Ho2NiSn6 [Cmmm]
functional: r2SCAN meta-GGA
energy of the highest-frequency phonon mode: 25 meV

tetragonal NbMo₇ [#123]
functional: r2SCAN meta-GGA
energy of the highest-frequency phonon mode: 34 meV

LaNi2Ga5 [Immm]
functional: r2SCAN meta-GGA
energy of the highest-frequency phonon mode: 41 meV

chalcopyrite CuBS₂, holes
functional: PBEsol on HSE06 bands+SOC
remark: The power factor isn't converged with the carriers' mesh of wavevectors
energy of the highest-frequency phonon mode: 86 meV